DFT results

Q: What does r²SCAN give for ZnGeAl [P4mm]?
A: The calculated VBM–CBM gap is 0.0 eV.

Task: estimate the PBE0@PBE result for GeSi3 [P3m1] ([0001] axis strained uniaxially by -1.6%).
Answer: calculated VBM–CBM gap 1.5 eV

Q: What does PBEsol give for AlGa5N6 [P31m] (+3% (0001) biaxial strain)?
A: The calculated VBM–CBM gap is 1.9 eV.

Q: What does HSE06@PBE give for LuH3O3 [P63]?
A: The calculated VBM–CBM gap is 5.8 eV.